First-principles data

Sn in place of one Ta atom 1.3 Å below the Al-terminated Al3Ta(110) surface, Sn relaxes off the site
functional: rev-vdW-DF2
remark: this method missed its lab check on pure metals
ΔE_sub for host + α-Sn(s) → Sn-substituted host + Ta(s): 1.55 eV
solute segregation energy (zero at the corresponding site 4.0 Å deep, negative where this site is more stable): -1.10 eV